Relaxed structures from a DFT study of these cases:
- an O vacancy with added H near the interface of amorphous SiO2 on amorphous InGaZnO4
- an O vacancy near the interface of amorphous SiO2 on amorphous InGaZnO4

They can include metastable forms and reference structures, such as a clean host or a free molecule. Learned potentials proposed many of the starting structures, and made any amorphous part.

A periodic cell (Ga20In20O150Si35Zn20), relaxed in r2SCAN:
245
Lattice="11 0 0 0 11 0 0 0 26.3236" pbc="T T T"
O 6.206 1.883 0.107
O 4.48 7.377 0.139
O 4.886 10.299 0.091
O 7.665 10.063 0.172
O 4.784 4.276 0.327
O 7.226 4.412 0.344
Zn 0.667 5.875 0.635
O 1.677 7.6 0.604
O 2.749 2.435 0.732
O 2.209 10.447 0.815
Zn 9.569 1.934 0.873
Ga 6.503 0.36 0.981
O 7.097 7.457 0.991
O 9.787 6.057 1.134
O 10.14 9.262 1.092
In 5.77 5.932 1.269
O 8.051 1.309 1.942
Zn 3.451 3.975 1.908
O 1.588 4.834 1.94
Ga 1.031 8.933 1.896
In 8.948 7.678 2.018
In 1.926 1.119 2.126
O 10.908 2.142 2.244
O 5.88 10.756 2.579
O 8.737 0.335 2.836
O 4.42 5.61 2.8
Zn 4.432 9.535 2.819
O 4.98 3.023 3.024
Ga 0.563 3.74 2.982
O 2.645 8.684 2.994
O 0.718 10.528 3.104
O 10.894 7.842 3.169
O 3.401 0.251 3.515
O 2.036 2.743 3.651
O 7.035 5.566 3.746
O 8.024 8.489 3.681
Zn 3.583 7.07 3.758
Zn 7.373 10.259 3.794
Ga 5.555 4.482 3.97
In 5.185 1.315 4.105
O 10.504 4.709 4.122
In 10.367 0.882 4.2
Zn 0.587 6.303 4.152
Ga 2.121 10.129 4.296
O 5.081 8.289 4.357
Zn 6.797 7.286 4.847
In 9.72 8.462 4.942
O 2.312 6.293 4.992
In 8.562 4.678 5.077
O 6.554 0.231 5.218
Ga 2.375 2.175 5.36
O 6.894 3.319 5.42
O 1.35 0.622 5.517
O 9.648 2.389 5.508
O 4.638 4.747 5.571
O 9.605 10.42 5.584
O 8.603 6.767 5.71
O 2.517 9.181 5.802
O 4.081 1.801 5.908
O 0.097 7.306 6.064
Zn 4.757 9.059 6.105
In 7.858 1.447 6.32
Ga 2.988 5.075 6.301
O 1.786 3.583 6.493
Ga 1.804 7.671 6.604
Zn 10.767 3.411 6.79
Ga 5.566 3.694 6.835
O 6.189 7.94 6.963
O 9.389 4.773 7.234
Ga 9.808 6.683 7.344
In 1.874 10.638 7.403
O 2.857 6.457 7.496
O 6.066 1.965 7.58
O 4.238 10.162 7.585
Zn 9.729 10.272 7.58
Ga 4.502 0.988 7.69
O 6.558 4.968 7.818
O 9.134 8.372 7.936
Ga 7.365 8.957 7.948
O 7.739 10.81 7.908
O 4.001 3.989 8.03
O 2.746 1.319 8.33
O 8.639 2.274 8.276
O 1.543 8.75 8.284
Zn 5.648 6.609 8.415
O 0.112 0.187 8.504
Ga 2.408 3.122 8.543
Ga 7.965 4.017 8.582
O 0.188 6.343 8.708
O 0.509 3.331 8.824
Ga 6.946 1.213 9.222
Zn 10.252 1.75 9.304
In 2.211 7.003 9.455
O 4.339 7.575 9.511
Ga 10.724 4.862 9.617
O 5.085 0.648 9.658
O 6.808 8.845 9.716
In 4.743 9.563 9.775
O 6.751 3.093 9.885
Zn 4.99 4.003 9.892
O 8.896 4.889 9.94
Zn 0.855 9.615 10.007
O 3.193 3.071 10.346
O 6.122 5.81 10.573
O 3.239 5.668 10.721
O 7.713 0.565 10.797
O 2.837 10.1 10.772
In 8.352 9.507 10.95
O 10.308 10.257 10.945
In 3.184 1.114 10.973
O 1.309 8.008 11.156
O 9.789 2.316 11.269
O 0.431 4.957 11.329
Ga 7.851 5.736 11.263
Ga 4.673 6.661 11.363
Zn 2.279 4.251 11.58
In 7.687 2.483 11.738
O 8.882 7.202 11.713
Ga 10.632 0.768 11.982
O 1.285 1.561 11.979
O 4.737 8.431 12.07
O 5.672 2.445 12.352
In 0.138 6.851 12.423
Zn 10.403 3.797 12.529
O 7.712 4.458 12.603
In 2.675 8.907 12.722
O 7.561 9.405 12.887
O 3.567 1.061 13.096
O 4.557 5.641 13.136
O 2.175 6.841 13.431
Si 5.08 1.472 13.549
O 2.406 4.15 13.529
Ga 5.741 9.115 13.538
O 9.898 10.97 13.515
Zn 8.476 7.807 13.592
O 5.896 0.066 13.651
O 10.262 5.426 13.716
Zn 7.868 0.122 13.785
O 10.364 8.304 13.766
O 1.336 10.089 13.79
In 5.989 4.14 13.886
Si 3.1 5.599 13.936
O 8.184 2.02 14.002
In 1.89 2.051 14
O 10.784 2.609 14.025
Si 10.821 9.788 14.213
O 6.63 7.688 14.467
O 4.082 9.138 14.534
O 5.102 2.466 14.798
Si 9.444 2.473 14.944
Si 9.76 5.376 15.247
O 3.378 5.691 15.532
O 8.644 6.558 15.473
O 9.1 3.936 15.564
O 6.349 5.216 15.551
Si 6.992 6.647 15.671
O 10.381 9.927 15.784
O 1.949 1.935 16.001
Si 4.065 9.64 16.081
O 9.751 1.481 16.187
O 0.005 5.62 16.245
O 5.376 10.566 16.284
O 7.889 10.742 16.446
O 2.743 10.459 16.474
Si 9.498 10.956 16.652
O 4.399 3.737 16.984
Si 3.596 5.113 17.023
Si 2.433 0.921 17.124
O 6.658 7.311 17.111
O 4.247 8.447 17.145
Si 6.511 0.173 17.226
O 6.308 1.772 17.369
O 2.12 4.848 17.671
Si 0.609 5.415 17.711
O 3.764 1.403 17.938
Si 4.935 2.512 17.851
Si 5.269 7.48 17.928
O 4.433 6.101 18.01
O 9.864 10.717 18.199
O 1.313 0.723 18.285
O 0.634 6.874 18.428
O 10.652 4.434 18.591
O 6.494 10.553 18.73
Si 10.946 0.531 19.082
O 5.276 3.108 19.325
O 10.232 1.94 19.41
O 5.749 8.117 19.369
O 2.649 8.168 19.636
Si 10.473 3.453 19.85
Si 1.339 7.231 19.82
Si 5.889 9.657 19.918
O 4.371 10.039 20.365
O 1.821 5.869 20.538
O 0.191 10.745 20.467
Si 4.823 3.816 20.672
O 5.048 5.42 20.702
O 0.752 3.502 20.82
O 9.212 3.886 20.806
O 0.316 8.087 20.751
Si 3.372 8.892 20.901
O 3.258 3.6 20.978
Si 1.935 4.459 21.304
O 6.746 9.929 21.282
Si 0.634 9.536 21.421
O 5.698 3.135 21.849
O 4.117 7.749 21.78
O 2.211 9.604 21.778
Si 4.992 6.41 21.981
O 6.521 6.803 22.248
Si 9.064 3.826 22.399
O 8.816 7.909 22.672
O 10.812 9.663 22.802
O 8.059 2.579 22.879
O 1.889 4.821 22.883
Si 6.756 10.372 22.852
O 8.546 5.24 22.968
Si 6.397 2.482 23.107
O 6.177 0.876 23.164
O 10.411 3.379 23.175
O 4.406 5.562 23.244
Si 7.822 6.71 23.152
O 8.408 10.577 23.2
Si 9.393 9.231 23.387
O 6.184 9.267 23.823
Si 3.065 5.032 23.989
Zn 8.943 1.337 24.312
O 6.123 3.359 24.418
O 3.258 3.545 24.633
O 7.533 6.773 24.735
Si 10.779 3.526 24.767
O 3.076 0.815 25.041
O 2.613 6.217 25.006
O 9.484 8.955 24.962
O 0.968 2.497 25.098
O 3 9.016 25.115
O 10.882 5.061 25.231
Si 2.559 2.317 25.454
O 9.392 2.987 25.491
O 9.776 0.448 25.809
In 8.77 5.446 25.823
In 6.186 8.575 25.764
Si 2.955 7.563 25.888
Si 3.317 10.429 25.918
Si 6.046 3.425 26.075
Si 9.297 9.964 26.234
